Simulation summary

crystal	symmetry	case	functional	result
(100)-oriented CsNaPo surface	P4/nmm	10.7 Å film	HSE06	computed smallest direct gap 2.106 eV
(100)-oriented tetragonal SFRO surface	-	5.5 Å film	r2SCAN+rVV10	electron affinity 3.30 eV